Task: estimate the PBEsol on r2SCAN geometries result for dissolved W in purple gold (No. 225) (rich limits set by the pure elements or spontaneous vacancies, ignoring other compounds) (remark: the same calculation in r2SCAN missed its lab check).
Answer: equilibrium activation energy of diffusion by Al vacancies, from its most stable site (Au-rich) 2.56 eV and equilibrium activation energy of diffusion by Al vacancies, from its most stable site (Al-rich) 4.19 eV